Simulation summary

rhombohedral Bi2Te3 (bismuth telluride) (space group R3m), sheet, layer count 2; GW (G0W0 from r2SCAN); theoretical min. direct gap 1.093 eV [experiment: bulk Bi2Te3 (R-3m): smallest direct gap = 0.18 eV]
hexagonal Ca-Ti-Ir compound Ca2TiIr3 (space group P63/mmc), Mn atom occupying a Ti lattice site, 1 of 6 replaced; mTASK; D(E) averaged from about 0.4 eV below to about 0.4 eV above E_F 0.584 states/eV per atom; spin polarization near the Fermi level -2.77 %; net spin magnetization integrated over the cell 4.152 Bohr magnetons; largest local spin magnetic moment μ_spin 3.996 Bohr magnetons
tetragonal Hf-Ni-Al compound Hf2Ni9Al (space group P4/mmm); GGA-PBEsol; lattice parameter along the a axis 3.643 angstrom; unit-cell parameter c 10.78 angstrom
FrLuS2, (11-20) film, about 8 Å thick (on the ordered crystal's own axes), with K for the outermost Fr; SG4; electron affinity (EA) 2.1 eV
monoclinic Cd2SnBr6 (cadmium tin bromide) (space group C2/m), Al atom occupying a Cd lattice site, 1 of 8 replaced; r2SCAN+D3(BJ); lattice parameter along the a axis 17.28 angstrom; lattice constant b 4.087 angstrom; unit-cell parameter c 8.057 angstrom; mean distance between the dopant and its 6 nearest neighbours 2.527 angstrom; volumetric strain based on volume per atom 0.401 %
tetragonal Ti-Nb-Al compound TiNbAl2 (space group P4/mmm), neutral vacant Al site, simulation box of 32 atoms; r²SCAN; D(E) averaged from about 0.4 eV below to about 0.4 eV above E_F 0.602 states/eV per atom
face-centered cubic Ni; PBEsol+DMFT; largest paramagnetic-state d-shell local moment at long times 0.311 Bohr magnetons; maximum instantaneous local moment of a d shell 1.038 Bohr magnetons
rhombohedral Sc2Te3 (scandium telluride) (space group R-3); GGA-PBEsol; incompressibility 38 GPa